First-principles data

Within HISS, a near-interface Ga vacancy with 2 added H in an amorphous HfO2/amorphous InGa3Zn2O8 stack (3.0 Å from interface 1 on the amorphous InGa3Zn2O8 side) (remark: one site in one model; a metastable level in HSE06; includes a wider rearrangement of the stack; the same calculation in HSE06 missed its lab check) is found to have an ε(0/-1) − E_VBM, a-InGa3Zn2O8 of 1.25 eV. an O vacancy near the interface of amorphous Al2O3 on amorphous InGa3Zn2O8 (2.6 Å into the amorphous InGa3Zn2O8 from interface 1) was studied in TASK (remark: one site in one model; the glass itself may hold the carrier; includes a wider rearrangement of the stack; a lower structure may be missing; the same calculation in HSE06 missed its lab check), where its ε(+2/0) − E_VBM, a-InGa3Zn2O8 equals 2.00 eV.